Calculated properties

nitrogen-doped 2H-WS₂ (P63/mmc) at a doping level of 3.7×10²⁰ atoms/cm³ (1% S-site substitution), bulk, supercell model with neutral dopants, fixed undoped r2SCAN+rVV10 lattice, Wyckoff site symmetry 3m / r²SCAN+rVV10 (remark: not checked against measurements) / mean NN distance dNN of N: 2.021 Å / displacement of the N atom from its ideal lattice site: 0.57 Å / mean NN distance dNN of the replaced atom (undoped host): 2.409 Å